DFT results

[PBEsol] OH-terminated α-cristobalite SiO₂(101) with 4.9 single Si-OH groups per nm², band of the skeletal bend at Si bonded to two C, N and O (mixed with the Si-N stretch of N bonded to two C and Si; skeletal bend at N bonded to two C and Si; one mode per cell) at the reacting site after the step O-H* + SiMe3(NC4H8) → O-SiMe2(NC4H8)* + CH4, simulation cell of 1.6 nm² (remark: not checked against measurements; the product may have lower forms; less sure, as it couples to atoms that were held; rough, from few k-points): in-plane infrared intensity Ix + Iy per cell = 78 km/mol